First-principles data

At the PET-OMat-S (machine-learned potential) level, a neutral P vacancy in LaFe4P12 (space group Im-3) (34-atom cell, from the pure elements) shows a ΔEf of 3.25 eV.
At the PBEsol level, a neutral V_Mg center in rhombohedral MgCN2 (space group R-3m) (32-atom supercell, elemental reference states) shows a ΔEf of 6.81 eV.
At the MACE-MPA-0+D3(BJ) (machine-learned potential) level, a neutral V_Se center (site 2 of 2) in trigonal In4TeSe2S (space group P3m1) (32-atom supercell, elemental reference states) shows a ΔEf of 2.50 eV.
At the PET-OMat-S (machine-learned potential) level, a neutral Ge-on-Si antisite in MoGeSi (space group I4mm) (27-atom cell, from the pure elements) shows a ΔEf of 0.50 eV.
According to LDA, a neutral Al_Sc center in trigonal Sc2AlN3 (space group P-3m1) (24-atom supercell, elemental reference states) has a ΔEf of 1.89 eV.
At the optB88-vdW level, a neutral Te_Se center (site 2 of 3) in a sheet of InSb3Se3Te3 (20-atom supercell, elemental reference states) (remark: doubtful: it includes the strain energy of another functional's geometry) shows a ΔEf of 0.21 eV.
According to PET-OMat-S (machine-learned potential), a neutral W-on-Ta antisite in TaWMoP3 (space group P3m1) (24-atom cell, from the pure elements) has a ΔEf of 0.96 eV.
According to SevenNet-l3i5 (machine-learned potential), a neutral In_Zr center (site 1 of 2) in rhombohedral ScInZr2N4 (space group R3m) (32-atom supercell, elemental reference states) has a ΔEf of 4.96 eV.
At the r2SCAN level, a neutral Al-on-Au antisite in Al2Au (space group I4/mcm) (24-atom cell, Au-rich) (remark: doubtful: it includes the strain energy of another functional's geometry) shows a ΔEf of 0.74 eV.
According to PET-OMat-S (machine-learned potential), a neutral H_i center in rhombohedral Hf8C5 (space group R-3m) (26-atom simulation cell, C-rich chemical potentials) has a ΔEf of -0.71 eV.
According to PBEsol, a neutral C vacancy in Ti2CN (space group R-3m) (28-atom cell, from the pure elements) has a ΔEf of 0.80 eV.
At the PBEsol level, a neutral V_O center (next to 2 Zr) in tetragonal HfZrO4 (space group P-4m2) (24-atom supercell, elemental reference states) shows a ΔEf of 6.06 eV.